Simulation summary

Compound	System	Functional	Remark	¹⁷O quadrupole coupling C_Q (eQV_zz/h) [MHz]	ηQ
amorphous-phase InGaZnO4	O atom (bonded to 1 Ga and 3 Zn; 2.77 Å from the defect) at interstitial H (charge -1; as a hydroxyl; nearest metals Zn at 2.4 Å, Zn at 2.4 Å, Zn at 2.4 Å, Zn at 2.9 Å and Zn at 3.0 Å)	r2SCAN	such values missed their lab check; a learned potential made the glass; metals trap two of the electrons, and in HSE06 such forms are almost never as stable as charge +1; includes a lasting rearrangement of the glass	3.10	0.72